Simulation summary

DFT-PBEsol gives the (11-24) face of NdThNi4 (space group P6/mmm) (spin-paired calculation) a work function of 3.45 eV.
DFT-r2SCAN predicts that the (103) face of PaTaC2 (space group Pnma) has a work function of 3.67 eV.
DFT-r2SCAN predicts that the (103) surface of Zr3Ag2Al (space group P4/mmm) has a work function of 4.02 eV.
DFT-r2SCAN gives the (110) face of KCa2Au4 (space group I4/mmm) a work function of 2.58 eV.
DFT-r2SCAN gives the (010) face of Ti2TaSiB2 (space group Cmcm) a work function of 3.73 eV.
DFT-r2SCAN gives the (110) face of CaEu2Zn (space group P4/mmm) a work function of 2.83 eV.
DFT-r2SCAN predicts that the (01-18) face of Ti4CoBe3 (space group R-3m) has a work function of 4.06 eV.
DFT-r2SCAN predicts that the (113) face of TiPt5Si (space group P4/mmm) has a work function of 5.20 eV.
DFT-r2SCAN gives the (001) face of HfCoAuZn (space group I-4m2) a work function of 3.83 eV.
DFT-r2SCAN gives the (201) face of Ta3GaGe4As (space group C2) a work function of 4.45 eV.
DFT-r2SCAN gives the (114) surface of CaPd9Hg2 (space group I4/mmm) a work function of 4.37 eV.
DFT-r2SCAN predicts that the (0001) face of Sr4Ru3O12 (space group R-3) has a work function of 4.52 eV.